| Crystal | Space group | System | Theory | Remark | Result |
|---|---|---|---|---|---|
| LaO (lanthanum monoxide) | #217 | (0 0 1) surface plane, 11.1 Å thick | r2SCAN+D3(BJ)-ATM | - | electronic density of states near the Fermi level (within about 0.2 eV) 0.491 states/eV per atom |
| AgAu$_2$CoIn | #156 | - | HISS | - | electronic density of states near the Fermi level (within about 0.2 eV) 0.254 states/eV per atom; spin polarisation of the electronic states near the Fermi level -5.48 %; maximum local spin moment 2.000 μB |
| NPV$_3$(1 1 0) | #63 | 11.7 Å thick | HISS | - | electronic density of states near the Fermi level (within about 0.2 eV) 0.419 states/eV per atom |
| AgAuMgSr(11-20) | #160 | 7.0 Å thick | DFT-PBEsol | doubtful | electronic density of states near the Fermi level (within about 0.2 eV) 0.453 states/eV per atom |
| Rb4PtAs2 | R-3m | (11-20) surface, 5.8 Å film | DFT-PBEsol | - | electronic density of states near the Fermi level (within about 0.2 eV) 1.082 states/eV per atom |
| CoNiZnGe | F-43m | (110) surface, 4.0 Å film | DFT-PBEsol | - | electronic density of states near the Fermi level (within about 0.2 eV) 0.592 states/eV per atom; maximum local spin moment 0.000 μB |
| NbMo3 | R-3m | - | optB88-vdW | - | electronic density of states near the Fermi level (within about 0.2 eV) 0.524 states/eV per atom; average band velocity magnitude at E$_F$ 7.308 10⁵ m/s |
| CoV | #221 | - | optB88-vdW | - | electronic density of states near the Fermi level (within about 0.2 eV) 1.113 states/eV per atom; average band velocity magnitude at E$_F$ 2.578 10⁵ m/s; spin polarisation of the electronic states near the Fermi level 69.13 %; maximum local spin moment 1.145 μB |
| Ca3Au9Sn2 | C2/m | (001) surface, 13.4 Å film | r2SCAN+SOC | doubtful | electronic density of states near the Fermi level (within about 0.2 eV) 0.378 states/eV per atom |
| Co$_3$Fe(10-10) | #164 | 8.5 Å thick | DFT-PBEsol | doubtful | electronic density of states near the Fermi level (within about 0.2 eV) 1.159 states/eV per atom; spin polarisation of the electronic states near the Fermi level -34.57 %; maximum local spin moment 2.654 μB |
| As$_2$HfMg | #160 | - | DFT-HSE06 | - | electronic density of states near the Fermi level (within about 0.2 eV) 0.162 states/eV per atom; average band velocity magnitude at E$_F$ 6.127 10⁵ m/s |
| AlB2-type MgB2 | P6/mmm | (10-11) surface, 8.5 Å film | optB86b-vdW | - | electronic density of states near the Fermi level (within about 0.2 eV) 0.262 states/eV per atom |
| Ag$_3$Cu | #129 | - | DFT-HSE06 | - | electronic density of states near the Fermi level (within about 0.2 eV) 0.225 states/eV per atom |
| GeRh$_2$SiZn$_4$ | #187 | - | v2-sregTM | - | electronic density of states near the Fermi level (within about 0.2 eV) 0.190 states/eV per atom |
| Ga$_2$HfTi$_2$(1 0 0) | #127 | 7.2 Å thick | WC | - | electronic density of states near the Fermi level (within about 0.2 eV) 1.271 states/eV per atom |
| Ca9In4 | I4/m | (101) surface, 14.7 Å film | DFT-HSE06 | - | electronic density of states near the Fermi level (within about 0.2 eV) 0.547 states/eV per atom |